DFT results

SiH3N(CH3)2(ads) → N(CH3)2(ads) + SiH3(ads) on Mo/Si-terminated t-MoSi2(110); r2SCAN+rVV10//rev-vdW-DF2 (remark: not checked against measurements); reaction energy (each species adsorbed separately) 0.37 eV
the reaction SiH3Br* → SiH2Br* + H* on Si-terminated HfSi(210) (axes b < c < a); r2SCAN+rVV10//rev-vdW-DF2 (remark: not checked against measurements); reaction energy (each species adsorbed separately) 0.09 eV
β-Si3N4(0001), surface coverage 6.0 NH2 nm⁻² and 6.0 NH nm⁻², reaction N-H* + VCl4 → N-VCl3* + HCl (first ligand exchange), 1.50 nm² cell; HSE06-D3(BJ)//r2SCAN+rVV10 (remark: not checked against measurements; other bonds change too); reaction energy (from the separated reactants to the separated products) -0.52 eV; reaction energy (from the separated reactants to the adsorbed products, before desorption) -1.40 eV; desorption energy of the gaseous product 0.89 eV
reaction HCOOH* → HCO* + OH* on Ru(0001) precovered with 1.9 (MeCp) per nm², 1.59 nm² cell; rev-vdW-DF2 (remark: not checked against measurements; an adsorbed state may be short-lived); reaction energy (each species adsorbed separately) -0.63 eV
Si2Cl6* → 2SiCl3* step on Si-terminated NbSi2(10-12) + 3.9 Si/nm², 1.53 nm² cell; optB88-vdW//rev-vdW-DF2 (remark: not checked against measurements; the surface itself rearranges; the search may have missed a lower arrangement of the layer); reaction energy (each species adsorbed separately) -1.54 eV
loss of one H atom from adsorbed Ni(CH2CHCH2) to the surface, forming Ni(CH2CHCH)* and H*, on Al-terminated NiAl(100); rev-vdW-DF2 (remark: this method puts whole depositions too far uphill); reaction energy (each species adsorbed separately) -0.04 eV
CH3N(CH2)CH2CH2N* → CH2N(CH2)CH2CH2N* + H* on Co/Si-terminated CoSi2(110); r2SCAN+rVV10//rev-vdW-DF2 (remark: not checked against measurements); reaction energy (each species adsorbed separately) 0.19 eV
amorphous GaF3, ligand transfer F* + Hacac → acac* + HF, which hands acac to a top Ga atom (originally bonded to 5 F), 1.39 nm² cell; ωB97M-V//r2SCAN+rVV10 (remark: not checked against measurements; one site of one small amorphous model; other bonds change too; the product has a lower form); reaction energy (from the separated reactants to the separated products) -0.01 eV; desorption energy of the gaseous product 1.09 eV
reaction Co(CH3CH(CH3)NCHCNCH(CH3)CH3)* → Co* + CH3CH(CH3)NCHCNCH(CH3)CH3* on Co/Si-terminated CoSi(100) precovered with 12.8 Si per nm², 1.56 nm² cell; optB88-vdW//rev-vdW-DF2 (remark: this method puts whole depositions too far uphill; the surface itself rearranges; the layer rearranges into a higher form than its reference, and a lower one may exist); reaction energy (each species adsorbed separately) -0.06 eV
reaction Zr(cyclo[C(CH2)CHCHCHCH])(MeCp)* → Zr(MeCp)* + cyclo[C(CH2)CHCHCHCH]* on Si-terminated ZrSi2(021) (axes c < a < b); r2SCAN+rVV10//rev-vdW-DF2 (remark: this method puts whole depositions too far uphill); reaction energy (each species adsorbed separately) -0.42 eV
AlHF* → AlF* + H* on Al/Ru-terminated RuAl(110); RPBE//rev-vdW-DF2 (remark: this method puts whole depositions too far uphill); reaction energy (each species adsorbed separately) 0.09 eV
surface step CHC(O)CHCC* + O* → CCCHC(C)O* + OH* on the (100) face of rhodium; RPBE//rev-vdW-DF2 (remark: not checked against measurements); reaction energy (each species adsorbed separately) -0.32 eV
CH3NCH2* dissociating to CH3NCH* + H* on Al/Cu-terminated θ-CuAl2(101); optB88-vdW//rev-vdW-DF2 (remark: not checked against measurements); reaction energy (each species adsorbed separately) 0.34 eV
mono-H-terminated Si(111), one H per top-layer Si, etch step (*Si)2Si(OH)2 + OH(g) → (*Si)Si(OH)3 + *Si• (OH• breaking the Si-Si back bond; once the site has reacted with 1 H2O), 1.15 nm² cell; HSE06-D3(BJ)//r2SCAN+rVV10 (remark: not checked against measurements; its electronic state is in doubt); reaction energy (from the separated reactants to the product, at the best site found) -2.83 eV
amorphous TiSi2O6, reaction Ti-O + NH3 → Ti-NH2 + H-O of one molecule with one Ti-O bond, lowest found in a search over such bonds; r2SCAN+rVV10 (remark: this method missed its lab check on reaction energies; a learned potential made the glass; the search is unsure in glasses with a metal); reaction energy (from the free gas and the empty glass, negative if favourable) -1.06 eV
α-quartz SiO2(0001) with a geminal silanol density of 9.7 × 10^14 OH/cm², etch step (*O)2Si(OH)2 + HCl(g) + H2O(g) → (*O)2SiCl(OH) + H2O(g) + H2O(g) (HCl replacing OH, with H2O as the proton's relay), 1.44 nm² cell; rev-vdW-DF2//r2SCAN+rVV10 (remark: not checked against measurements); reaction energy (from the separated reactants to the separated products) 0.48 eV; reaction energy (from the separated reactants to the adsorbed products, before desorption) -0.18 eV; desorption energy of both gaseous products 0.66 eV
bare anatase TiO2(001), etch step *TiCl3 + HCl(g) → *TiCl3-Cl + H (on 1 Cl) (HCl splitting its H-Cl bond; once the site has reacted with 3 HCl), 1.28 nm² cell; r2SCAN+rVV10 (remark: not checked against measurements; other bonds change too; the product isn't quite the equation's; the surface is metastable, as it has a lower form); reaction energy (from the separated reactants to the product) -0.68 eV
Al(CH3)I* → Al(CH3)* + I*, Al/Cu-terminated η2-CuAl(001), axes b < c < a; optB88-vdW//rev-vdW-DF2 (remark: this method puts whole depositions too far uphill); reaction energy (each species adsorbed separately) -0.11 eV
fluorinated β-Ga2O3(010), with 2.9 terminal F and 8.7 bridging F per nm², etch step *GaF3 + HCl(g) → *GaF3-Cl + H (on 1 O), where Cl is shared with Ga (HCl splitting its H-Cl bond), 1.37 nm² cell; rev-vdW-DF2//r2SCAN+rVV10 (remark: not checked against measurements; other bonds change too; the product isn't quite the equation's; the surface is metastable, as it has a lower form); reaction energy (from the separated reactants to the product) -0.81 eV
reaction Al(N(CH3)2)(CH3)2* → Al(CH3)2* + N(CH3)2* on Al-terminated D023-ZrAl3(110); optB88-vdW//rev-vdW-DF2 (remark: this method puts whole depositions too far uphill); reaction energy (each species adsorbed separately) -0.01 eV
CuCl (110) surface, ligand transfer Cl* + CH3COOH → CH3COO* + HCl, which hands CH3COO to a top Cu atom (originally bonded to 3 Cl), 1.60 nm² cell; rev-vdW-DF2//r2SCAN+rVV10 (remark: not checked against measurements; the ligand ends on another atom; the product has a lower form; the whole slab distorted, so it may not be the real surface); reaction energy (from the separated reactants to the separated products) 0.80 eV
surface reaction SiCl2I2_ads → SiCl2I_ads + I_ads on NiSi(010) terminated by both Ni and Si atoms (axis convention b < a < c); r2SCAN+rVV10//rev-vdW-DF2 (remark: not checked against measurements); reaction energy (each species adsorbed separately) -1.69 eV
conversion of the ring species cyclo[C(CH3)CH2CH2CH2CH2]* to cyclo[C(CH3)CH2CH2CH2CH]* with release of H* onto Ir(100); optB88-vdW//rev-vdW-DF2 (remark: not checked against measurements); reaction energy (each species adsorbed separately) -0.65 eV
the reaction Ti(CH3CH(CH3)O)4* → Ti(CH3CH(CH2)O)(CH3CH(CH3)O)3* + H* on Si/Ti-terminated C54-TiSi2(131) (axes a < b < c); rev-vdW-DF2 (remark: this method puts whole depositions too far uphill); reaction energy (each species adsorbed separately) 0.16 eV